{"compound": "vapor-phase addition of BH3 to the niobium complex Nb((CH3)3CN)(N(CH3)2)3 to form NbH(BH2NC(CH3)3)(N(CH3)2)3", "method": "transition-state theory with Eckart tunneling on ωB97M-V//ωB97X-D3(BJ)", "remark": "not checked against measurements; in ωB97M-V at 300 °C it's limited by collisions, so only an upper bound; part of the path wasn't followed, so the barrier may be higher; a lower saddle may exist; overstated, as the saddle lies below the reactants; may be far slower at low pressure; the pair may be trapped as a complex", "log₁₀ of the second-order rate constant (cm³ molecule⁻¹ s⁻¹) in the infinite-pressure limit at 100 °C": -9.2, "log₁₀ of the second-order rate constant (cm³ molecule⁻¹ s⁻¹) in the infinite-pressure limit at 200 °C": -9.2, "log₁₀ of the second-order rate constant (cm³ molecule⁻¹ s⁻¹) in the infinite-pressure limit at 300 °C": -9.1, "log₁₀ of the second-order rate constant (cm³ molecule⁻¹ s⁻¹) in the infinite-pressure limit at 400 °C": -9.1}
{"compound": "gas-phase addition reaction of WO2Cl2 with H2S giving WO(OH)(SH)Cl2", "method": "transition-state theory with Eckart tunneling on PW6B95-D3(BJ)//ωB97X-D3(BJ)", "remark": "not checked against measurements; may be far slower at low pressure", "log₁₀ of the second-order rate constant (cm³ molecule⁻¹ s⁻¹) in the infinite-pressure limit at 100 °C": -22.4, "log₁₀ of the second-order rate constant (cm³ molecule⁻¹ s⁻¹) in the infinite-pressure limit at 200 °C": -20.7, "log₁₀ of the second-order rate constant (cm³ molecule⁻¹ s⁻¹) in the infinite-pressure limit at 300 °C": -19.5, "log₁₀ of the second-order rate constant (cm³ molecule⁻¹ s⁻¹) in the infinite-pressure limit at 400 °C": -18.6}
{"compound": "gas-phase protolysis MoCp2Cl2 + HCOOH → Mo(HCOO)CpCl2 + CpH", "method": "transition-state theory with Eckart tunneling on PW6B95-D3(BJ)//ωB97X-D3(BJ)", "remark": "the same calculation in ωB97M-V missed its lab check on rates; needs a change of spin, so may be far slower; another path, which needs no crossing of spins, may set the rate", "base-10 logarithm of the bimolecular rate constant in cm³ molecule⁻¹ s⁻¹ for the triplet path at 100 °C in the high-pressure limit": -32.3, "base-10 logarithm of the bimolecular rate constant in cm³ molecule⁻¹ s⁻¹ for the triplet path at 200 °C in the high-pressure limit": -28.6, "base-10 logarithm of the bimolecular rate constant in cm³ molecule⁻¹ s⁻¹ for the triplet path at 300 °C in the high-pressure limit": -26.2, "base-10 logarithm of the bimolecular rate constant in cm³ molecule⁻¹ s⁻¹ for the triplet path at 400 °C in the high-pressure limit": -24.3}
{"compound": "the gas-phase protolysis SiH3N(CH3)2 + CH3CH2OH → SiH2(N(CH3)2)(OCH2CH3) + H2", "method": "transition-state theory with Eckart tunneling on PW6B95-D3(BJ)//ωB97X-D3(BJ)", "remark": "the same calculation in ωB97M-V missed its lab check on rates", "log₁₀ of the second-order rate constant (cm³ molecule⁻¹ s⁻¹) in the infinite-pressure limit at 100 °C": -30.2, "log₁₀ of the second-order rate constant (cm³ molecule⁻¹ s⁻¹) in the infinite-pressure limit at 200 °C": -27.1, "log₁₀ of the second-order rate constant (cm³ molecule⁻¹ s⁻¹) in the infinite-pressure limit at 300 °C": -25.1, "log₁₀ of the second-order rate constant (cm³ molecule⁻¹ s⁻¹) in the infinite-pressure limit at 400 °C": -23.6}
{"compound": "the gas-phase ligand exchange TaH2(CH3)Cl2 + SiH4 → TaH3Cl2 + SiH3CH3", "method": "transition-state theory with Eckart tunneling on CCSD(T)//ωB97X-D3(BJ)", "remark": "not checked against measurements; its basis overbinds saddles with such heavy atoms, so the barrier is probably too low", "log₁₀ of the second-order rate constant (cm³ molecule⁻¹ s⁻¹) in the infinite-pressure limit at 100 °C": -26.0, "log₁₀ of the second-order rate constant (cm³ molecule⁻¹ s⁻¹) in the infinite-pressure limit at 200 °C": -23.4, "log₁₀ of the second-order rate constant (cm³ molecule⁻¹ s⁻¹) in the infinite-pressure limit at 300 °C": -21.8, "log₁₀ of the second-order rate constant (cm³ molecule⁻¹ s⁻¹) in the infinite-pressure limit at 400 °C": -20.6}
{"compound": "the gas-phase ligand exchange SiH3N(CH3)2 + In(CH3)3 → SiH2(CH3)(N(CH3)2) + InH(CH3)2", "method": "transition-state theory with Eckart tunneling on r2SCAN-D4//ωB97X-D3(BJ)", "remark": "not checked against measurements", "log₁₀ of the second-order rate constant (cm³ molecule⁻¹ s⁻¹) in the infinite-pressure limit at 100 °C": -27.2, "log₁₀ of the second-order rate constant (cm³ molecule⁻¹ s⁻¹) in the infinite-pressure limit at 200 °C": -24.9, "log₁₀ of the second-order rate constant (cm³ molecule⁻¹ s⁻¹) in the infinite-pressure limit at 300 °C": -23.4, "log₁₀ of the second-order rate constant (cm³ molecule⁻¹ s⁻¹) in the infinite-pressure limit at 400 °C": -22.3}
{"compound": "gas-phase protolysis RuCp2 + CH3SH → Ru(CH3S)Cp + CpH", "method": "transition-state theory with Eckart tunneling on ωB97M-V//ωB97X-D3(BJ)", "remark": "this method missed its lab check on rates; part of the path wasn't followed, so the barrier may be higher", "log₁₀ of the second-order rate constant (cm³ molecule⁻¹ s⁻¹) in the infinite-pressure limit at 100 °C": -39.1, "log₁₀ of the second-order rate constant (cm³ molecule⁻¹ s⁻¹) in the infinite-pressure limit at 200 °C": -33.7, "log₁₀ of the second-order rate constant (cm³ molecule⁻¹ s⁻¹) in the infinite-pressure limit at 300 °C": -30.1, "log₁₀ of the second-order rate constant (cm³ molecule⁻¹ s⁻¹) in the infinite-pressure limit at 400 °C": -27.6}
{"compound": "SiH3N(CH3)2 + Si2Cl6 → SiH3SiCl3 + SiCl3N(CH3)2 (silylation, gas phase)", "method": "transition-state theory with Eckart tunneling on ωB97M-V//ωB97X-D3(BJ)", "remark": "not checked against measurements", "log₁₀ of the second-order rate constant (cm³ molecule⁻¹ s⁻¹) in the infinite-pressure limit at 100 °C": -32.5, "log₁₀ of the second-order rate constant (cm³ molecule⁻¹ s⁻¹) in the infinite-pressure limit at 200 °C": -29.1, "log₁₀ of the second-order rate constant (cm³ molecule⁻¹ s⁻¹) in the infinite-pressure limit at 300 °C": -26.9, "log₁₀ of the second-order rate constant (cm³ molecule⁻¹ s⁻¹) in the infinite-pressure limit at 400 °C": -25.3}
{"compound": "vapor-phase oxidative addition Ir(Me-amd)(CO)2 + N2H4 ⟶ Ir(Me-amd)(NH2)2(CO)2", "system": "Me-amd: N,N'-dimethylacetamidinate", "method": "transition-state theory with Eckart tunneling on r2SCAN-D4//ωB97X-D3(BJ)", "remark": "the same calculation in ωB97M-V missed its lab check on rates; spin-contaminated; may be far slower at low pressure", "log₁₀ of the second-order rate constant (cm³ molecule⁻¹ s⁻¹) in the infinite-pressure limit at 100 °C": -37.7, "log₁₀ of the second-order rate constant (cm³ molecule⁻¹ s⁻¹) in the infinite-pressure limit at 200 °C": -32.9, "log₁₀ of the second-order rate constant (cm³ molecule⁻¹ s⁻¹) in the infinite-pressure limit at 300 °C": -29.8, "log₁₀ of the second-order rate constant (cm³ molecule⁻¹ s⁻¹) in the infinite-pressure limit at 400 °C": -27.5}
{"compound": "homogeneous gas-phase protolytic reaction between TaCl4I and HI producing TaCl3I2 and HCl", "method": "transition-state theory with Eckart tunneling on ωB97M-V//ωB97X-D3(BJ)", "remark": "this method missed its lab check on rates", "log₁₀ of the second-order rate constant (cm³ molecule⁻¹ s⁻¹) in the infinite-pressure limit at 100 °C": -18.9, "log₁₀ of the second-order rate constant (cm³ molecule⁻¹ s⁻¹) in the infinite-pressure limit at 200 °C": -17.8, "log₁₀ of the second-order rate constant (cm³ molecule⁻¹ s⁻¹) in the infinite-pressure limit at 300 °C": -17.0, "log₁₀ of the second-order rate constant (cm³ molecule⁻¹ s⁻¹) in the infinite-pressure limit at 400 °C": -16.5}
{"compound": "ligand-exchange pathway from GeH2Cl2 + AlH3 to GeH3Cl + AlH2Cl in the gas phase", "method": "transition-state theory with Eckart tunneling on PW6B95-D3(BJ)//ωB97X-D3(BJ)", "remark": "not checked against measurements; overstated, as the saddle lies below the reactants", "log₁₀ of the second-order rate constant (cm³ molecule⁻¹ s⁻¹) in the infinite-pressure limit at 100 °C": -11.0, "log₁₀ of the second-order rate constant (cm³ molecule⁻¹ s⁻¹) in the infinite-pressure limit at 200 °C": -11.5, "log₁₀ of the second-order rate constant (cm³ molecule⁻¹ s⁻¹) in the infinite-pressure limit at 300 °C": -11.8, "log₁₀ of the second-order rate constant (cm³ molecule⁻¹ s⁻¹) in the infinite-pressure limit at 400 °C": -11.9}
{"compound": "Ni(tmeda)Cl2 + NH2 → Ni(CH3N(CH3)CH2CHN(CH3)CH3)Cl2 + NH3 in the gas phase", "system": "tmeda: tetramethylethylenediamine", "method": "transition-state theory with Eckart tunneling on ωB97M-V//ωB97X-D3(BJ)", "remark": "not checked against measurements; spin-contaminated", "log₁₀ of the second-order rate constant (cm³ molecule⁻¹ s⁻¹) in the infinite-pressure limit at 100 °C": -28.9, "log₁₀ of the second-order rate constant (cm³ molecule⁻¹ s⁻¹) in the infinite-pressure limit at 200 °C": -25.8, "log₁₀ of the second-order rate constant (cm³ molecule⁻¹ s⁻¹) in the infinite-pressure limit at 300 °C": -23.7, "log₁₀ of the second-order rate constant (cm³ molecule⁻¹ s⁻¹) in the infinite-pressure limit at 400 °C": -22.2}
{"compound": "gas-phase reaction between RhCl3 and SiHCl yielding the insertion product Rh(SiHCl2)Cl2", "method": "transition-state theory with Eckart tunneling on r2SCAN-D4//ωB97X-D3(BJ)", "remark": "the same calculation in ωB97M-V missed its lab check on rates; in ωB97M-V at 300 °C it's limited by collisions, so only an upper bound; a ground state's spin is unsure; overstated, as the saddle lies below the reactants; may be far slower at low pressure", "log₁₀ of the second-order rate constant (cm³ molecule⁻¹ s⁻¹) in the infinite-pressure limit at 100 °C": -9.5, "log₁₀ of the second-order rate constant (cm³ molecule⁻¹ s⁻¹) in the infinite-pressure limit at 200 °C": -9.5, "log₁₀ of the second-order rate constant (cm³ molecule⁻¹ s⁻¹) in the infinite-pressure limit at 300 °C": -9.4, "log₁₀ of the second-order rate constant (cm³ molecule⁻¹ s⁻¹) in the infinite-pressure limit at 400 °C": -9.4}
{"compound": "gas-phase oxidative addition Rh(EtCp)(CO) + HF → RhH(EtCp)F(CO)", "method": "transition-state theory with Eckart tunneling on ωB97M-V//ωB97X-D3(BJ)", "remark": "this method missed its lab check on rates; may be far slower at low pressure", "log₁₀ of the second-order rate constant (cm³ molecule⁻¹ s⁻¹) in the infinite-pressure limit at 100 °C": -15.2, "log₁₀ of the second-order rate constant (cm³ molecule⁻¹ s⁻¹) in the infinite-pressure limit at 200 °C": -14.9, "log₁₀ of the second-order rate constant (cm³ molecule⁻¹ s⁻¹) in the infinite-pressure limit at 300 °C": -14.6, "log₁₀ of the second-order rate constant (cm³ molecule⁻¹ s⁻¹) in the infinite-pressure limit at 400 °C": -14.4}
{"compound": "homogeneous gas-phase protolytic reaction between Ti(CH3O)I3 and CH3OH producing Ti(CH3O)2I2 and HI", "method": "transition-state theory with Eckart tunneling on ωB97M-V//ωB97X-D3(BJ)", "remark": "this method missed its lab check on rates", "log₁₀ of the second-order rate constant (cm³ molecule⁻¹ s⁻¹) in the infinite-pressure limit at 100 °C": -15.6, "log₁₀ of the second-order rate constant (cm³ molecule⁻¹ s⁻¹) in the infinite-pressure limit at 200 °C": -15.3, "log₁₀ of the second-order rate constant (cm³ molecule⁻¹ s⁻¹) in the infinite-pressure limit at 300 °C": -15.1, "log₁₀ of the second-order rate constant (cm³ molecule⁻¹ s⁻¹) in the infinite-pressure limit at 400 °C": -14.9}
{"compound": "gas-phase abstraction pathway from Ta(CH3)3Cl2 + Cl to Ta(CH2)(CH3)2Cl2 + HCl", "method": "transition-state theory with Eckart tunneling on ωB97M-V//ωB97X-D3(BJ)", "remark": "not checked against measurements; overstated, as the saddle lies below the reactants", "log₁₀ of the second-order rate constant (cm³ molecule⁻¹ s⁻¹) in the infinite-pressure limit at 100 °C": -10.1, "log₁₀ of the second-order rate constant (cm³ molecule⁻¹ s⁻¹) in the infinite-pressure limit at 200 °C": -10.4, "log₁₀ of the second-order rate constant (cm³ molecule⁻¹ s⁻¹) in the infinite-pressure limit at 300 °C": -10.5, "log₁₀ of the second-order rate constant (cm³ molecule⁻¹ s⁻¹) in the infinite-pressure limit at 400 °C": -10.6}